{"formula": "MoWSe2Te2", "sg": "Cm", "xc": "optB88-vdW", "remark": "doubtful: it includes the strain energy of another functional's geometry", "formation energy [eV per atom]": -0.28}
{"formula": "Ni3Pt2Co (010)", "sg": "Cm", "case": "7.9 Å film", "xc": "PBEsol", "net magnetic moment [μB per atom]": 0.82}
{"formula": "Ga5ZnSc", "sg": "P4/mmm", "case": "neutral vacancy on the zinc sublattice, 28-atom cell, from the pure elements", "xc": "HSE06", "remark": "doubtful: it includes the strain energy of another functional's geometry", "formation energy [eV]": -0.65}
{"formula": "In2Ag4MgCa", "sg": "C2/m", "xc": "PBEsol", "density of states within about 0.4 eV of the Fermi level [states/eV per atom]": 0.336}
{"formula": "In2Pt4LaCa", "sg": "P-6m2", "xc": "r²SCAN+rVV10", "density of states within about 0.4 eV of the Fermi level [states/eV per atom]": 0.404}
{"formula": "K2C4N4IBr", "sg": "C2/m", "xc": "SCAN", "remark": "doubtful", "hole mass (harmonic mean over directions) [m_e]": 1.864}
{"formula": "keithconnite (Pd20Te7)", "case": "nickel-on-palladium substitution (site 3 of 4), 1 in 20", "xc": "MACE-MPA-0 (machine-learned potential)", "substitution energy [eV]": 0.63}
{"formula": "Bi2SnBa2", "sg": "P4/mbm", "xc": "PBEsol", "density of states within about 0.4 eV of the Fermi level [states/eV per atom]": 0.487}
{"formula": "ordered Hf0.5Ti0.5O2", "sg": "Pnc2", "case": "neutral vacancy on the titanium sublattice, 24-atom cell", "experiment": "Hf0.5Ti0.5O2 (orthorhombic, Pbcn): optical gap = 3.42 eV (film, annealed, indirect allowed transition, XPS Hf:Ti 0.38:0.62, optical absorption)", "xc": "RS-DDH", "calculated widest gap near the Fermi level [eV]": 2.153, "calculated gap between filled and empty levels [eV]": 2.153, "net spin moment of the cell [μB]": 4, "largest spin moment on one atom [μB]": 0.791}
{"formula": "PdNi4Co5Fe2", "sg": "C2/m", "xc": "PBEsol", "mean distance from Ni to its 12 nearest neighbours [Å]": 2.477, "mean distance from Pd to its 12 nearest neighbours [Å]": 2.551}
{"formula": "imiterite (HgAg2S2)", "case": "(010) surface, 11.8 Å film", "xc": "r2SCAN", "surface energy [J/m²]": 0.50}
{"formula": "CuAg4Mg5", "sg": "P4/mmm", "case": "neutral vacancy on the magnesium sublattice (site 1 of 3), 40-atom cell, from the pure elements", "xc": "BEEF-vdW", "remark": "doubtful: it includes the strain energy of another functional's geometry", "formation energy [eV]": 1.11}